Simulation summary

diiron trioxide (Fe2O3) in C2/c was studied in r2SCAN+U, where its E_form equals -1.61 eV per atom. In the lab, Fe2O3 (α, R-3c) shows a formation enthalpy of -824.2 kJ/mol, or -1.708 eV/atom (298 K).